DFT results

Y2Zr4Pt5Rh in I4/mmm by PET-MAD-S 1.6 (machine-learned potential) (remark: doubtful: the cell and its end members may not have kept one structure) => enthalpy of mixing ΔH_mix from the P4/mmm end members YZr₂Rh₃ and YZr₂Pt₃ -11.34 meV/atom